Compound; Symmetry; System; Method; Result
Al2PtHf6; P-62m, no. 189; biaxial ε_∥ = -1%, (11-20) plane; PBEsol; "electronic DOS in a window of about ±0.2 eV centered on the Fermi energy 0.843 states/eV per atom; E(ε) − E(0) 2.815 meV per atom; average in-plane stress (tensile positive) -2.299 GPa"
Ga2InPd2Sc; P-3m1, no. 164; -; r²SCAN; electronic DOS in a window of about ±0.2 eV centered on the Fermi energy 0.468 states/eV per atom